First-principles data

compound & space group & system & theory & remark & result \\
\hline
NbZr$_{2}$Si$_{2}$ & P4/mbm & neutral Nb$_{\mathrm{Zr}}$, 30 atoms per supercell, pure elements as reference & r²SCAN+D3(BJ)-ATM & - & formation energy E$_{f}$ 0.53 eV \\
Zr$_{2}$Hf$_{2}$S$_{5}$Te$_{3}$ & P1 & neutral V$_{\mathrm{Te}}$ (site 3 of 3), 24-atom host supercell & r²SCAN+rVV10+SOC & - & near-Fermi-level density of states (DOS, window half-width ≈ 0.4 eV) 0.274 states/eV per atom \\
Pt$_{2}$SnO$_{6}$ & C2/m & two-dimensional (2D) nanosheet, 2 layers thick & r²SCAN+D3(BJ) & - & cleaving energy 0.48 J/m² \\
Sc4PtCu2Ga & R-3m & - & rev-vdW-DF2 & - & near-Fermi-level density of states (DOS, window half-width ≈ 0.2 eV) 0.767 states/eV per atom \\
AlCu$_{2}$Co$_{2}$(001) surface & I4/mmm & 14.2-Å-thick slab & BEEF-vdW & - & near-Fermi-level density of states (DOS, window half-width ≈ 0.2 eV) 1.050 states/eV per atom; spin polarization near E$_{F}$ -66.96 %; largest local magnetic moment (spin contribution) 0.827 μB \\
Mg2La3In & P4/mmm & - & optB86b-vdW & - & near-Fermi-level density of states (DOS, window half-width ≈ 0.2 eV) 1.227 states/eV per atom \\
Zn$_{4}$CdSeTe$_{4}$(100) surface & Imm2 & 4.3-Å-thick slab & rev-vdW-DF2 & doubtful: it includes the strain energy of another functional's geometry & surface energy σ 0.32 J/m² \\
Cu$_{8}$Cr(100) surface & I4/mmm & 7.6-Å-thick slab & r²SCAN & - & vacuum work function 4.47 eV \\